Computed values

We ran r2SCAN+rVV10 on K2TlCuBr4 [Cmcm] and found that its enthalpy of formation is -1.27 eV/atom.
We ran r2SCAN meta-GGA on Pm3AuO6 [P-1, triclinic] and found that its Bader volume averaged over Pm sites is 15.9 Å³, its Bader volume averaged over Au sites is 18.3 Å³ and its Bader volume averaged over O sites is 13.6 Å³.
When Ag3Sn4 [C2/m, monoclinic] is calculated with r2SCAN meta-GGA, the unscreened plasma energy of the conduction electrons is 6.99 eV, the minimum principal-axis bare plasma energy ħω_p,min is 6.71 eV, the lowest plasmon excitation energy is 12.29 eV, the negative of the ratio of the real to the imaginary part of the permittivity at 633 nm is 1.4, the percentage of solar radiation absorbed by an opaque slab is 20 % and the light transmittance τv of a 10 nm layer is 23 %.
When FeTi3S6 [P-31c, trigonal] is calculated with r2SCAN meta-GGA, the iron 3d density of states at the Fermi energy per eV per iron atom is 0.21, the titanium 3d density of states at the Fermi energy per eV per titanium atom is 0.26 and the sulfur 3p density of states at the Fermi energy per eV per sulfur atom is 0.026.
We ran r2SCAN meta-GGA on Sc6CoAg2 [Amm2, orthorhombic] and found that its net magnetization is 0.12 T and its spin polarization ratio at the Fermi level is 8 %.
We ran r2SCAN meta-GGA on Ta3FeRu2 [Cmmm] and found that its optical reflectivity R at 450 nm is 53 %, its optical reflectivity R at 550 nm is 51 %, its optical reflectivity R at 633 nm is 52 % and its optical reflectivity R at 650 nm is 52 %.
When La2CoScO6 [Fm-3m, cubic] is calculated with r2SCAN+U, the elastic stiffness constant C11 is 400 GPa, the elastic stiffness constant C12 is 95.0 GPa and the elastic stiffness constant C44 is 85.6 GPa.
When La2Pd3Al9 [Cmcm, orthorhombic] is calculated with r2SCAN meta-GGA, the interband ε2 averaged over 800–2500 nm is 31.
When RaHf(PO4)2 [C2/m, monoclinic] is calculated with r2SCAN meta-GGA, the Bader volume averaged over Ra sites is 29.6 Å³, the Bader volume averaged over Hf sites is 9.8 Å³, the Bader volume averaged over P sites is 2.8 Å³ and the Bader volume averaged over O sites is 16.8 Å³.
We ran r2SCAN+rVV10 on C8H9BrF3NO [P1, triclinic] and found that its hull distance is 280 meV atom⁻¹, its cohesive energy of the solid is 4.58 eV/atom and its density ρ is 1.97 g/cm^3.
We ran r2SCAN meta-GGA on Zn8Ga2Al [C2/m, monoclinic] and found that its optical reflectivity R at 450 nm is 79 %, its optical reflectivity R at 550 nm is 77 %, its optical reflectivity R at 633 nm is 79 % and its optical reflectivity R at 650 nm is 79 %.
When Pd2Cu2Ag3 [Cmmm] is calculated with r2SCAN meta-GGA, the density of electronic states at εF is 0.30 per eV per atom.
When Rb3LaTb2Se6 [C2/m] is calculated with r2SCAN+rVV10 shifted to the HSE06 gap (remark: 4f levels left out), the E_onset (direct absorption, α = 1/μm) is 3.36 eV, the calculated blueshift of the absorption onset from the bandgap is 0.56 eV, the E_onset (direct absorption, α = 10/μm) is 3.49 eV, the optical absorption coefficient for vertical transitions at a wavelength of 589 nm is 0.00 per μm and the ideal solar cell efficiency for a 0.5 μm thick absorber with direct absorption only is 1.7 %.
When Ca2PtCu [P21/m] is calculated with r2SCAN meta-GGA, the shear elastic modulus is 26.8 GPa, the modulus of elasticity in tension is 69.0 GPa, the Poisson coefficient is 0.29, the density ρ is 6.09 g/cm^3, the bulk modulus B is 53.0 GPa and the universal anisotropy index A^U is 0.23.
When VRhPdAu [P4mm, tetragonal] is calculated with r2SCAN meta-GGA, the plasma energy is 5.19 eV, the √⟨v_F²⟩ is 4.79 ×10⁵ m/s, the interconnect figure of merit ρλ is 9.24 ×10⁻¹⁶ Ω m², the ωp,min is 2.93 eV, the maximum plasma energy ħω_p is 6.01 eV and the ρ0λ along the best axis is 6.99 ×10⁻¹⁶ Ω m².
When Cu5Ag2 [C2/m, monoclinic] is calculated with r2SCAN meta-GGA, the real part ε1 of the complex permittivity for 633 nm light is -11 and the imaginary permittivity ε″ at 633 nm is 6.4.